Simulation summary

We ran DFT (r2SCAN) on AgZn3 [Cmcm] and found that its reflectance at 450 nm is 76 %, its reflectance at 550 nm is 69 %, its reflectance at 633 nm is 62 % and its reflectance at 650 nm is 60 %.

We ran DFT (r2SCAN) on LaIrGeO [P4/nmm] and found that its reflectance at 450 nm is 38 %, its reflectance at 550 nm is 43 %, its reflectance at 633 nm is 47 % and its reflectance at 650 nm is 46 %.

We ran DFT (r2SCAN) on NbMo2Ge6 [C222] and found that its reflectance at 450 nm is 52 %, its reflectance at 550 nm is 57 %, its reflectance at 633 nm is 56 % and its reflectance at 650 nm is 56 %.

We ran DFT (r2SCAN) on Sr2Au3In4Bi [P-4m2] and found that its reflectance at 450 nm is 55 %, its reflectance at 550 nm is 56 %, its reflectance at 633 nm is 60 % and its reflectance at 650 nm is 62 %.

We ran DFT (r2SCAN) on Pt7BiSb2 [I4/mmm] and found that its reflectance at 450 nm is 56 %, its reflectance at 550 nm is 62 %, its reflectance at 633 nm is 60 % and its reflectance at 650 nm is 61 %.

We ran DFT (r2SCAN) on Ca2LaPt2 [P2_1/m] and found that its reflectance at 450 nm is 33 %, its reflectance at 550 nm is 47 %, its reflectance at 633 nm is 49 % and its reflectance at 650 nm is 50 %.

We ran DFT (r2SCAN) on Au2GeSb [Pmmn] and found that its reflectance at 450 nm is 68 %, its reflectance at 550 nm is 74 %, its reflectance at 633 nm is 75 % and its reflectance at 650 nm is 75 %.

When Y3Pd4Zn7 [C2/m] is calculated with DFT (r2SCAN), the reflectance at 450 nm is 54 %, the reflectance at 550 nm is 64 %, the reflectance at 633 nm is 67 % and the reflectance at 650 nm is 68 %.

When Sr2IrZn3Sn4 [P-4m2] is calculated with DFT (r2SCAN), the reflectance at 450 nm is 51 %, the reflectance at 550 nm is 57 %, the reflectance at 633 nm is 54 % and the reflectance at 650 nm is 52 %.

We ran DFT (r2SCAN) on Ba2Sr2Au3 [I213] and found that its reflectance at 450 nm is 58 %, its reflectance at 550 nm is 68 %, its reflectance at 633 nm is 71 % and its reflectance at 650 nm is 71 %.

We ran DFT (r2SCAN) on In6Ga2Bi [C2/m] and found that its reflectance at 450 nm is 85 %, its reflectance at 550 nm is 85 %, its reflectance at 633 nm is 84 % and its reflectance at 650 nm is 83 %.

We ran DFT (r2SCAN) on Sc4Rh2PdAg [R-3m] and found that its reflectance at 450 nm is 31 %, its reflectance at 550 nm is 44 %, its reflectance at 633 nm is 54 % and its reflectance at 650 nm is 55 %.